[DFT (r2SCAN)] Ba₂V₂Se₅ [Cmcm, orthorhombic] (remark: the magnetic order is undecided): net magnetic moment = 0.4 μB per atom
[DFT (r2SCAN)] FeRhSb [F-43m, cubic]: net magnetic moment = 1.3 μB per atom
[r2SCANh] CsInSiO4 [R-3]: net magnetic moment = 0.0 μB per atom
[DFT (r2SCAN)] Mg₄In₂O₆(O₂) [P2₁/c, monoclinic]: net magnetic moment = 0.0 μB per atom
[DFT (r2SCAN)] KAlBi [Amm2, orthorhombic]: net magnetic moment = 0.0 μB per atom
[r2SCAN+rVV10] CuAg2P [Cmmm]: net magnetic moment = 0.0 μB per atom
[DFT (r2SCAN)] CaGeO3 [R-3c]: net magnetic moment = 0.0 μB per atom
[DFT (r2SCAN)] LaYTiO₅ [P2₁/m, monoclinic]: net magnetic moment = 0.0 μB per atom
[r2SCAN+U] Ni₆TiO₈ [Fm-3m, cubic]: net magnetic moment = 0.0 μB per atom
[r2SCAN+rVV10] CuCdSi3As5 [C2]: net magnetic moment = 0.0 μB per atom
[DFT (r2SCAN)] Ruddlesden-Popper Ba₂ZrO₄ [I4/mmm, tetragonal]: net magnetic moment = 0.0 μB per atom
[r2SCAN+rVV10] orthorhombic GeS2 [Fdd2]: net magnetic moment = 0.0 μB per atom
[r2SCAN+rVV10] CrMo₅Te₆ [Pm, monoclinic]: net magnetic moment = 0.0 μB per atom
[r2SCAN+rVV10] Bi₂IrO₇ [Pc, monoclinic] (remark: the magnetic order is undecided): net magnetic moment = 0.1 μB per atom
[optB86b-vdW] Be₂PdBr₄Cl₂ [C2/m, monoclinic]: net magnetic moment = 0.0 μB per atom
[r2SCAN+rVV10] Au₂SnO₄ [P2₁, monoclinic]: net magnetic moment = 0.0 μB per atom